The reaction O-[C4H12NSi]* + MoOCl4 → O-MoCl4(O[C4H12NSi])* at a full inhibitor layer of bis(dimethylamino)dimethylsilane (bound by SiMe2(NMe2)2 + H* → SiC4H12N* + C2H7N; 2.1 per nm²), less one molecule per cell, on amorphous SiO2 surface bearing 4.1 OH groups per nm² (slab cell with a surface area of 1.45 nm²) was studied in r2SCAN+rVV10 (remark: not checked against measurements; one patch of a glass that a learned potential made; the adsorbed precursor is ionized, so this holds only at about one per cell; the reference layer relaxed to a lower form; the slab has a lower form), where its ETS − EIS, with the adsorbed state as initial state (IS) equals 2.30 eV.
The etch step (*N)2(*NH)SiF + HF(g) + HF(g) → (*N)(*NH)SiF2 + *NH + HF(g) (HF breaking the Si-N back bond (to *N), with a second HF as the proton's relay) on (0001)-oriented β-Si3N4 covered by OH and NH species at respective areal densities of 6.0 and 6.0 per nm² (1.50 nm² slab model) was studied in rev-vdW-DF2//r2SCAN+rVV10 (remark: r2SCAN+rVV10 missed its lab check on barriers; the surface is metastable, as it has a lower form), where its E(TS) − E(adsorbed reactants) equals 0.96 eV, its ΔETS vs. isolated reactants equals 0.10 eV and its E(TS) − E(adsorbed products) equals 0.25 eV.
The etch step (*Si)2(*SiF)GeF + HF(g) → (*Si)(*SiF)GeF2 + *SiH (HF breaking the Ge-Si back bond; Ge in place of the reacting Si atom) on Si(100)-(2×1) surface with every surface dimer terminated by one F per atom (A = 1.18 nm² per surface cell) was studied in ωB97M-V//r2SCAN+rVV10 (remark: r2SCAN+rVV10 missed its lab check on barriers), where its forward activation barrier starting from the adsorbed reactant equals 2.08 eV, its ΔETS (relative to the separated reactants) equals 1.52 eV and its barrier height for the reverse reaction equals 1.47 eV.
Within ωB97M-V//r2SCAN+rVV10, the reaction BuSH → SBu* + H* (by S-H scission, opening one of the surface's Si-Ge bonds; BuSH = butanethiol) on Si0.5Ge0.5(100), with OH on each dimer's Si and H on its Ge, on alternate sides of the row (slab cell with a surface area of 1.22 nm²) (remark: r2SCAN+rVV10 missed its lab check on barriers; one random arrangement of the alloy) is found to have an ETS − EIS, with the adsorbed state as initial state (IS) of 1.33 eV and a saddle-point energy relative to the isolated reactants of 0.66 eV.